| compound | system | method | remark | open-circuit LA velocity along c, v_L^D [km/s] |
|---|---|---|---|---|
| wurtzite Al0.75Sc0.25N with Ca on 2.08% of the cation sites and O on 2.08% of the anion sites | stress-free, one quasi-random Al35Sc12CaN47O cell | r2SCAN+rVV10 | - | 9.29 |
| wurtzite GaN co-doped with Zn (16.7% of cation sites) and Zr (16.7% of cation sites) | fully relaxed, single Ga32Zn8Zr8N48 SQS | DFT-r2SCAN | not checked against measurements | 6.97 |
| wurtzite Al0.67Sc0.33N co-doped with Zn (2.08% of cation sites) and Si (2.08% of cation sites) | fully relaxed, single Al30Sc16SiZnN48 SQS | r2SCAN+rVV10 | - | 8.77 |
| wurtzite AlN with Mg on 16.7% of the cation sites and Zr on 16.7% of the cation sites | stress-free, one quasi-random Al32Mg8Zr8N48 cell | r2SCAN+rVV10 | - | 8.72 |
| wurtzite-phase Al0.67Sc0.33N in which phosphorus occupies 2.08% of the anion positions | fully relaxed, single Al32Sc16PN47 SQS | r2SCAN+rVV10 | - | 8.85 |
| zirconium-doped wurtzite Al0.75Sc0.25N (6.25% of the cation sites) with 2.08% compensating cation vacancies | (0001) layer biaxially strained by -3%, one Al32Sc12Zr3N48 quasirandom cell, no configurational averaging | DFT-PBEsol | not checked against measurements | 8.70 |
| scandium-doped wurtzite AlN (16.7% of cation sites) with dopants only in alternate basal planes | Al40Sc8N48 cell at its equilibrium lattice parameters | DFT-PBEsol | - | 9.67 |
| wz-GaN with a cation-site Lu concentration of 16.7% | (0001) layer biaxially strained by -1%, one Ga40Lu8N48 quasirandom cell, no configurational averaging | DFT (LDA) | not checked against measurements | 6.76 |
| wurtzite AlN co-doped with B (16.7% of cation sites) and Y (16.7% of cation sites) | fully relaxed, single Al32B8Y8N48 SQS | DFT-HSE06 | - | 9.21 |
| wurtzite Al0.75Sc0.25N with Y on 8.33% of the cation sites | (0001) film at -3% biaxial strain, one quasi-random Al32Sc12Y4N48 cell | DFT-r2SCAN | not checked against measurements | 9.12 |
| wz-Al0.67Sc0.33N with a cation-site La concentration of 2.08% | fully relaxed, single Al31Sc16LaN48 SQS | DFT-r2SCAN | - | 8.67 |
| wz-AlN with a cation-site Sc concentration of 25% | (0001) layer biaxially strained by 0%, one Al36Sc12N48 quasirandom cell, no configurational averaging | r2SCAN+rVV10 | not checked against measurements | 9.38 |
| wz-GaN with a cation-site B concentration of 8.33% | (0001) layer biaxially strained by 0%, one Ga44B4N48 quasirandom cell, no configurational averaging | r2SCAN+rVV10 | not checked against measurements | 8.32 |
| wurtzite AlN with Li on 4.17% of the cation sites and Si on 8.33% of the cation sites | stress-free, one quasi-random Al42Si4Li2N48 cell | DFT-r2SCAN | - | 11.10 |
| wz-AlN with a cation-site Yb concentration of 33.3% | fully relaxed, single Al32Yb16N48 SQS | DFT-PBEsol | - | 6.45 |
| wurtzite AlN with O on 6.25% of the anion sites and compensating vacancies on 2.08% of the cation sites | stress-free, Al47N45O3 cell | DFT-r2SCAN | - | 10.97 |
| wurtzite AlN co-doped with Ga (12.5% of cation sites) and Lu (12.5% of cation sites) | fully relaxed, single Al36Ga6Lu6N48 SQS | DFT-HSE06 | - | 8.38 |
| wz-GaN with a cation-site Y concentration of 8.33% | (0001) layer biaxially strained by +2%, one Ga44Y4N48 quasirandom cell, no configurational averaging | DFT (LDA) | not checked against measurements | 7.35 |
| wz-Al0.67Sc0.33N with a cation-site In concentration of 4.17% | fully relaxed, single Al30Sc16In2N48 SQS | DFT-PBEsol | - | 8.17 |
| wz-GaN with a cation-site B concentration of 4.17% | (0001) layer biaxially strained by 0%, one Ga46B2N48 quasirandom cell, no configurational averaging | DFT (LDA) | not checked against measurements | 8.26 |
| hafnium-doped wurtzite AlN (6.25% of the cation sites) with 2.08% compensating cation vacancies | (0001) layer biaxially strained by -1%, one Al44Hf3N48 quasirandom cell, no configurational averaging | r2SCAN+rVV10 | not checked against measurements | 9.84 |
| wurtzite GaN co-doped with Mg (16.7% of cation sites) and Ti (16.7% of cation sites) | fully relaxed, single Ga32Mg8Ti8N48 SQS | r2SCAN+rVV10 | not checked against measurements | 7.67 |
| wz-AlN with a cation-site Lu concentration of 8.33% | (0001) layer biaxially strained by 0%, one Al44Lu4N48 quasirandom cell, no configurational averaging | DFT-PBEsol | not checked against measurements | 9.10 |
| wurtzite ZnO with Ti on 2.08% of the cation sites and compensating vacancies on 2.08% of the cation sites | stress-free, one quasi-random Zn46TiO48 cell | DFT (LDA) | not checked against measurements | 6.38 |